DFT results

| formula | space group | theory | formation energy [eV atom⁻¹] |
|---|---|---|---|
| CdAl12Sn5O24 | Pm | r²SCANh | -2.68 |